Calculated properties

ScInN2 [C2/m] by DFT-PBEsol => Debye temperature Θ<sub>D</sub> from the average sound velocity 606.9 K
SnAuNi<sub>2</sub> [Fm-3m, no. 225] by BLYP => cell volume per atom 16 A^3/atom
ReW<sub>3</sub>S<sub>6</sub>Se<sub>2</sub> [P3m1, no. 156] by DFT (LDA) => DOS within ~0.4 eV of E<sub>F</sub> 0.252 states/eV per atom, max. atomic spin moment m<sub>s</sub> 0.001 Bohr magnetons
InGaSTe [Pm] by PBE+D4 (remark: doubtful: it includes the strain energy of another functional's geometry) => enthalpy of formation -0.4 eV per atom